Calculated properties

* CaCu2Zn2 (I4/mmm), gallium substituting for zinc, substituted fraction x = 1/10: HISS electronic DOS in a window of about ±0.4 eV centered on the Fermi energy 0.351 states/eV per atom
* Nb2MoGa2 (P4/mbm): HISS electronic DOS in a window of about ±0.2 eV centered on the Fermi energy 0.231 states/eV per atom
* FePt5 (P-62m), (10-10) surface, 8.2 Å film: MEAM (force field) γ_surf 2.4 J m-2
* As3Ga3InSb (Pm), neutral antimony on the arsenic site (next to 3 Ga and 1 In), 32-atom supercell, referenced to the pure elements: MS1 (remark: doubtful: it includes the strain energy of another functional's geometry) ΔEf 0.4 eV
* Sc5Ru4Rh (P4/mmm), (110) surface, 4.5 Å film: HISS work function φ 3.4 eV
* InAl4PSb4 (I-4), (100) surface, 4.8 Å film: r2SCAN (remark: doubtful) work function φ 5.0 eV
* Ag2Cr2SiS6 (C2/m), I substituting for S (3-fold site), 1 in 18: HSE06 (remark: not the ground state) calculated largest gap near EF 1.527 eV, calculated ε(lowest unoccupied) − ε(highest occupied) 0.000 eV, total magnetization of the cell 17 μ_B, maximum site-projected spin moment 2.978 μ_B
* BaGa3Si (I4mm), neutral barium interstitial, 45-atom supercell, referenced to the pure elements: HSE06 (remark: doubtful: it includes the strain energy of another functional's geometry) ΔEf 4.1 eV
* Cd3S4Se2Zn3 (P-4m2), neutral zinc vacancy (next to 2 S and 2 Se), 24-atom supercell, referenced to the pure elements: r2SCAN+D3(BJ)-ATM ΔEf 4.2 eV
* Nb2Ru3Ti (P-3m1), (10-10) surface plane, d_slab = 11.4 Å: PBEsol γ_surf 2.5 J m-2
* HfSn2S6 (P-31m), sheet, 1 layer: LDA electron affinity (EA) 6.1 eV
* AgGe4Pd3Pt8 (Cm): r2SCAN+D3(BJ) electronic DOS in a window of about ±0.4 eV centered on the Fermi energy 0.310 states/eV per atom, formation energy referenced to the C2/m phases of Pt2PdGe and Pt2AgGe 1.574 meV per atom